Computed values

With RPBE//rev-vdW-DF2, we obtain for the reaction NH* → H* + N* on Si-terminated HfSi(210) (axes b < c < a) an ETS − EIS, with the adsorbed reactant as initial state of 1.68 eV.
With rev-vdW-DF2, we obtain for the reaction Si2H6* → 2 SiH3* on Ru(0001) precovered with 2.5 acac per nm² (1.59 nm² cell, acac: acetylacetonate) (remark: this method missed its lab check on clean surfaces' barriers; an adsorbate has partly split; an adsorbed state may be short-lived; it may split as it lands) an ETS − EIS, with the adsorbed reactant as initial state of 0.60 eV.
With RPBE//rev-vdW-DF2, we obtain for the reaction Al(CH3)2Cl* → Al(CH3)Cl* + CH3* on Al/Ni-terminated NiAl(110) precovered with 2.4 acac per nm² (1.64 nm² cell, acac: acetylacetonate) (remark: the saddle has no imaginary mode on a rigid slab; the reactant is unbound in this method, so this means little) an ETS − EIS, with the adsorbed reactant as initial state of 0.69 eV.
With optB88-vdW//rev-vdW-DF2, we obtain for *AlH₂F → *AlH₂ + *F on the Al/Ru-terminated RuAl(110) facet (remark: the same calculation in rev-vdW-DF2 missed its lab check; the top lies below the separated reactants or products) an ETS − EIS, with the adsorbed reactant as initial state of 1.39 eV and a transition-state energy relative to the gas-phase reactant of -2.21 eV.
Calculations on the reaction Rh(Me-amd)(CO)2* → Rh(CH3NC(CH3)NCH2)(CO)2* + H* on Rh(111) precovered with 5.7 NH per nm² (1.57 nm² cell, Me-amd: N,N'-dimethylacetamidinate) with optB88-vdW//rev-vdW-DF2 (remark: the same calculation in rev-vdW-DF2 missed its lab check on clean surfaces' barriers) yield an ETS − EIS, with the adsorbed reactant as initial state of 0.88 eV, a transition-state energy relative to the gas-phase reactant of -1.52 eV and a change in transition-state energy from the clean surface, with both energies relative to the gas of 1.28 eV.
With optB88-vdW//rev-vdW-DF2, we obtain for the bond-breaking step HCOOH* → HCOO* + H* on fluorine-precovered iridium (211), 12.8 F nm⁻² (A = 1.09 nm²) (remark: the same calculation in rev-vdW-DF2 missed its lab check on clean surfaces' barriers; the barrier may be too high, as the path starts above the reactants' lowest state; the layer rearranges into a higher form than its reference, and a lower one may exist) an ETS − EIS, with the adsorbed reactant as initial state of 2.02 eV, an Ea of the reverse step, with the products adsorbed apart as the reference of 1.20 eV, a transition-state energy relative to the gas-phase reactant of 0.83 eV and a change in transition-state energy from the clean surface, with both energies relative to the gas of 1.72 eV.
With rev-vdW-DF2, we obtain for *CH₂C(CH)NCCHN → *CH₂C(C)NCCHN + *H on the Co/Si-terminated CoSi₂(110) facet (remark: this method missed its lab check) an ETS − EIS, with the adsorbed reactant as initial state of 1.51 eV.
With rev-vdW-DF2, we obtain for the surface reaction Ta(CH₃O)₅(NH₃)(ads) → Ta(CH₃OH)(CH₃O)₄(NH₂)(ads) on N-terminated ε-TaN(10-11) (remark: this method missed its lab check; the barrier may be too low, as DFT didn't follow the whole path; a much lower path may exist) an ETS − EIS, with the adsorbed reactant as initial state of 1.88 eV.
With RPBE//rev-vdW-DF2, we obtain for the CH₃CHCHC* → CH₂CHCHC* + H* step on the (001) face of Al/Cu-terminated η2-CuAl, indexed with b < c < a an ETS − EIS, with the adsorbed reactant as initial state of 1.06 eV.
Calculations on formation of cyclo[CCCH₂CHCCHCH₂CH]* and H* from cyclo[CCHCH₂CHCCHCH₂CH]* on the Pt(111) facet with RPBE//rev-vdW-DF2 yield an ETS − EIS, with the adsorbed reactant as initial state of 1.14 eV.
With r2SCAN+rVV10//rev-vdW-DF2, we obtain for the loss of one H atom from adsorbed H₂O to the Mo(110) surface, leaving OH* and H*, at a PF₃ precoverage of 3.6 per nm² (A = 1.12 nm²) (remark: the same calculation in rev-vdW-DF2 missed its lab check on clean surfaces' barriers) an ETS − EIS, with the adsorbed reactant as initial state of 0.57 eV, an Ea of the reverse step, with the products adsorbed apart as the reference of 1.97 eV and a change in transition-state energy from the clean surface, with both energies relative to the gas of -0.10 eV.
Calculations on the reaction Pt(CH3)3(Cp)* → Pt(CH3)2(Cp)* + CH3* on Si-terminated PtSi(011) (axes b < a < c) precovered with 3.8 CH3 per nm² (A = 1.58 nm²) with r2SCAN+rVV10//rev-vdW-DF2 (remark: the same calculation in rev-vdW-DF2 missed its lab check on clean surfaces' barriers; the saddle is mainly another motion than the bond's breaking) yield an ETS − EIS, with the adsorbed reactant as initial state of 0.97 eV and a transition-state energy relative to the gas-phase reactant of -0.96 eV.
Calculations on SiH₂I₂* → SiH₂I* + I* on Si-terminated tetragonal WSi₂(112) with 5.6 I/nm² preadsorbed (A = 1.24 nm²) with RPBE//rev-vdW-DF2 (remark: the surface itself rearranges; the layer has a lower arrangement that the search missed; the layer rearranges into a higher form than its reference, and a lower one may exist; may include a further rebuilding of the surface; the reactant is unbound in this method, so this means little) yield an ETS − EIS, with the adsorbed reactant as initial state of 3.01 eV.
With optB88-vdW//rev-vdW-DF2, we obtain for the surface reaction SiI₄_ads → SiI₃_ads + I_ads on tetragonal MoSi₂(110) terminated by both Mo and Si atoms (remark: the same calculation in rev-vdW-DF2 missed its lab check; the barrier may be too low, as DFT didn't follow the whole path) an ETS − EIS, with the adsorbed reactant as initial state of 0.28 eV and a transition-state energy relative to the gas-phase reactant of -2.95 eV.
With r2SCAN+rVV10//rev-vdW-DF2, we obtain for the reaction Ni(CH2CHCH2)(Cp)* → Ni(CH2CHCH)(Cp)* + H* on Si-terminated NiSi2(111) precovered with 5.2 H per nm² (1.15 nm² cell) (remark: the same calculation in rev-vdW-DF2 missed its lab check on clean surfaces' barriers) an ETS − EIS, with the adsorbed reactant as initial state of 1.25 eV and a transition-state energy relative to the gas-phase reactant of -0.51 eV.
Calculations on MoP(PF₃)₂* → MoP(PF₃)* + PF₃* on the Mo/N-terminated β-Mo₂N(001) surface with r2SCAN+rVV10//rev-vdW-DF2 (remark: the same calculation in rev-vdW-DF2 missed its lab check; the barrier may be too low, as DFT didn't follow the whole path) yield an ETS − EIS, with the adsorbed reactant as initial state of 1.33 eV.
Calculations on the reaction IrCl(CO)3* → IrCl(CO)2* + CO* on Si-terminated IrSi(011) (axes b < a < c) precovered with 3.8 N(CH3)2 per nm² (1.57 nm² cell) with RPBE//rev-vdW-DF2 (remark: it may split as it lands; the saddle has no imaginary mode on a rigid slab; the reactant is unbound in this method, so this means little; the top lies below the separated reactants or products) yield an ETS − EIS, with the adsorbed reactant as initial state of -0.01 eV.
With rev-vdW-DF2, we obtain for Si₂Cl₆* → SiCl₂SiCl₃* + Cl* on Si-terminated C54-TiSi₂(111) with 8.8 Br/nm² preadsorbed (A = 1.36 nm²) (remark: this method missed its lab check on clean surfaces' barriers; the surface itself rearranges; the layer rearranges into a lower form than its reference; the layer has a lower arrangement that the search missed; the barrier may be too high, as the path starts above the reactants' lowest state; counts from the reactant's rearranged layer; the top may be too high, as its layer is in a higher form than the reactant's; the search may have missed a lower arrangement of the layer; may include a further rebuilding of the surface; the layer is metastable; the barrier may be too low, as DFT didn't follow the whole path) an ETS − EIS, with the adsorbed reactant as initial state of 2.99 eV.
With r2SCAN+rVV10//rev-vdW-DF2, we obtain for the reaction AlBr2* → AlBr* + Br* on Al-terminated D023-ZrAl3(110) (remark: the same calculation in rev-vdW-DF2 missed its lab check) an ETS − EIS, with the adsorbed reactant as initial state of 0.26 eV.
With rev-vdW-DF2, we obtain for the reaction Al(CH3CH(CH2)CH3)(iPr-amd)* → Al(CH3CH(CH2)CH3)* + iPr-amd* on Al-terminated Ni2Al3(10-11) (iPr-amd: N,N'-diisopropylacetamidinate) (remark: this method missed its lab check) an ETS − EIS, with the adsorbed reactant as initial state of 1.09 eV.
Calculations on CHNH₂(ads) → NH₂(ads) + CH(ads) on mixed-terminated (Si/Ti) Ti₅Si₃(0001) with rev-vdW-DF2 (remark: this method missed its lab check; the program warned about an electronic state) yield an ETS − EIS, with the adsorbed reactant as initial state of 0.72 eV.
Calculations on the reaction TaBr* → Ta* + Br* on Al-terminated Al₃Ta(110) precovered with 2.9 I per nm² (A = 1.4 nm²) with RPBE//rev-vdW-DF2 (remark: an adsorbed state may be short-lived) yield an ETS − EIS, with the adsorbed reactant as initial state of 0.26 eV and an Ea of the reverse step, with the products adsorbed apart as the reference of 0.21 eV.
With RPBE//rev-vdW-DF2, we obtain for the reaction Si2Cl6* → SiCl2SiCl3* + Cl* on Ni-terminated δ-Ni2Si(100) (axes b < a < c) precovered with 3.8 Cl per nm² (A = 1.05 nm²) (remark: the layer rearranges into a higher form than its reference, and a lower one may exist; DFT didn't follow the whole path; the reactant is unbound in this method, so this means little) an ETS − EIS, with the adsorbed reactant as initial state of 0.89 eV.
Calculations on the reaction SiH3N(CH3)2* → N(CH3)2* + SiH3* on Si-terminated MnP-type RhSi(011) (axes b < a < c) precovered with 3.8 PF3 per nm² (A = 1.58 nm²) with r2SCAN+rVV10//rev-vdW-DF2 (remark: the same calculation in rev-vdW-DF2 missed its lab check on clean surfaces' barriers; the layer rearranges into a higher form than its reference, and a lower one may exist; an adsorbed state may be short-lived; it may split as it lands; the barrier may be far too high, as the path may not begin at the reactant's lowest pose; only an estimate, as no saddle converged) yield an ETS − EIS, with the adsorbed reactant as initial state of 0.34 eV.
Calculations on the reaction Ni(EtCp)2* → Ni(EtCp)* + (EtCp)* on Ni/Si-terminated NiSi(111) precovered with 3.9 I per nm² (A = 1.54 nm²) with rev-vdW-DF2 (remark: this method missed its lab check on clean surfaces' barriers; the barrier may be too high, as the path starts above the reactants' lowest state) yield an ETS − EIS, with the adsorbed reactant as initial state of 1.45 eV.
Calculations on the reaction Si₃H₈* → SiH₃SiH₂* + SiH₃* on Co/Si-terminated CoSi(100) precovered with 2.6 acac per nm² (1.56 nm² cell, acac: acetylacetonate) with optB88-vdW//rev-vdW-DF2 (remark: the same calculation in rev-vdW-DF2 missed its lab check on clean surfaces' barriers; an adsorbate has partly split; it may split as it lands) yield an ETS − EIS, with the adsorbed reactant as initial state of 1.03 eV.
Calculations on the reaction HF* → F* + H* on Al/Cu-terminated θ-CuAl2(101) with RPBE//rev-vdW-DF2 yield an ETS − EIS, with the adsorbed reactant as initial state of 0.14 eV and a transition-state energy relative to the gas-phase reactant of 0.08 eV.
With optB88-vdW//rev-vdW-DF2, we obtain for the elementary step SiBr₃I* + * → SiBr₃* + I* on Mo₅Si₃(110) with Si termination (remark: the same calculation in rev-vdW-DF2 missed its lab check; DFT didn't follow the whole path) an ETS − EIS, with the adsorbed reactant as initial state of 0.08 eV and a transition-state energy relative to the gas-phase reactant of -0.77 eV.
With RPBE//rev-vdW-DF2, we obtain for the NO* → N* + O* step on the mixed Hf–N-terminated HfN(100) slab (remark: the path may rise further; only an estimate, as no saddle converged) an ETS − EIS, with the adsorbed reactant as initial state of 0.29 eV.
Calculations on the reaction Al(CH3CH(CH2)CH3)3* → Al(CH3CH(CH2)CH3)2* + CH3CH(CH2)CH3* on Al/Sc-terminated Al3Sc(111) precovered with 2.0 (MeCp) per nm² (A = 2.03 nm²) with rev-vdW-DF2 (remark: this method missed its lab check on clean surfaces' barriers; the surface itself rearranges) yield an ETS − EIS, with the adsorbed reactant as initial state of 0.40 eV.